Within DFT-HSE06, a tungsten interstitial in Si (elemental silicon) (using elemental reference phases for the atomic chemical potentials) (remark: a lower state may be missing; a hybrid suits this metal reservoir poorly; not checked against measurements) is found to have a formation energy (E_F = E_g/2) of 3.49 eV, a most stable charge state with the Fermi level at midgap of 0.00 e, a formation energy at the VBM for charge state +1 of 3.11 eV and a formation energy at the VBM for charge state 0 of 3.49 eV.
A carbon interstitial in t-zirconium(IV) oxide (using elemental reference phases for the atomic chemical potentials) was studied in r2SCAN with HSE06 band edges (remark: a lower state may be missing; not checked against measurements), where its formation energy (E_F = E_g/2) equals 3.04 eV and its most stable charge state with the Fermi level at midgap equals 4 e.
Within rev-vdW-DF2 with HSE06 band edges, an iron interstitial in wurtzite cadmium monosulfide (P6_3mc) (using elemental reference phases for the atomic chemical potentials) (remark: a lower state may be missing; not checked against measurements) is found to have a formation energy (E_F = E_g/2) of 1.75 eV and a most stable charge state with the Fermi level at midgap of 2 e.
Within r2SCAN with HSE06 band edges, a hydrogen interstitial in 4H-carborundum (P6_3mc) (using elemental reference phases for the atomic chemical potentials) (remark: a lower state may be missing; not checked against measurements) is found to have a formation energy (E_F = E_g/2) of 2.20 eV and a most stable charge state with the Fermi level at midgap of 1 e.
Within DFT-HSE06, tellurium-site iodine in ZnTe (zinc telluride) (using elemental reference phases for the atomic chemical potentials) (remark: not checked against measurements) is found to have a formation energy (E_F = E_g/2) of 0.72 eV, a most stable charge state with the Fermi level at midgap of 1 e, a formation energy at the VBM for charge state +1 of -0.44 eV and a formation energy at the VBM for charge state -1 of 3.94 eV.
Within DFT-HSE06, Er on Al's site in α-Al2O3 (R-3c) (with the pure elements as reservoirs) (remark: the guest's 4f shell is frozen; not checked against measurements) is found to have a formation energy (E_F = E_g/2) of 1.15 eV, a most stable charge state with the Fermi level at midgap of 0.00 e, a formation energy at the VBM for charge state +1 of 0.77 eV and a formation energy at the VBM for charge state 0 of 1.15 eV.
Within rev-vdW-DF2 with HSE06 band edges, silicon-site gadolinium in zircon (ZrSiO4) (using elemental reference phases for the atomic chemical potentials) (remark: not converged with the cell's size; the guest's 4f shell is frozen; not checked against measurements) is found to have a formation energy (E_F = E_g/2) of 3.43 eV and a most stable charge state with the Fermi level at midgap of -1 e.
Within rev-vdW-DF2 with HSE06 band edges, interstitial Ni in ferroelectric LiTaO3 (R3c) (with the pure elements as reservoirs) (remark: a lower state may be missing; not checked against measurements) is found to have a formation energy (E_F = E_g/2) of 1.03 eV and a most stable charge state with the Fermi level at midgap of 2 e.